DFT results

Compound & Space group & Method & Remark & Lowest zone-center optical phonon frequency (negative if imaginary) [cm⁻¹] \\
\hline
NaCaIn$_3$P$_4$ (sodium calcium indium phosphide) & No. 215 & PBE+D4 & doubtful & 60.37 \\